First-principles data

Th<sub>2</sub>Ir(11-20) (P6/mmm, #191) by r2SCAN+rVV10 (remark: perhaps lowered by a distortion) => γ<sub>surf</sub> 1.0 J m-2
La<sub>2</sub>RhPt(111) (Pm-3m, #221) by DFT-r2SCAN => γ<sub>surf</sub> 0.9 J m-2
CdGaI3 (R-3), (02-21) surface by r2SCAN+rVV10 (remark: perhaps lowered by a distortion) => γ<sub>surf</sub> 0.2 J m-2
Dy<sub>3</sub>Cu<sub>4</sub>Ge<sub>4</sub>(001) (Immm, #71) by DFT-r2SCAN => γ<sub>surf</sub> 1.6 J m-2
WPt(110) (P4/mmm, #123) by DFT-PBE => γ<sub>surf</sub> 2.6 J m-2
BaScCu4 (P6/mmm), (0001) surface, another cut by DFT-r2SCAN => γ<sub>surf</sub> 0.9 J m-2
CaSnS<sub>3</sub>(22-1) (C2/c, #15) by r2SCAN+rVV10 => γ<sub>surf</sub> 0.5 J m-2
Re<sub>4</sub>As<sub>6</sub>Se<sub>3</sub>(01-12) (R3m, #160) by DFT-r2SCAN => γ<sub>surf</sub> 0.8 J m-2
RaBaPt<sub>2</sub>P<sub>2</sub>(10-12) (P-3m1, #164) by DFT-r2SCAN => γ<sub>surf</sub> 0.6 J m-2
AcPtP(10-11) (P-6m2, #187) by DFT-r2SCAN => γ<sub>surf</sub> 0.9 J m-2
RbNi<sub>2</sub>As<sub>2</sub>(001) (I4/mmm, #139), without spin polarization by DFT-r2SCAN => γ<sub>surf</sub> 0.4 J m-2
ZrNi2As (Fm-3m), (100) surface, no spin by DFT-PBE => γ<sub>surf</sub> 0.4 J m-2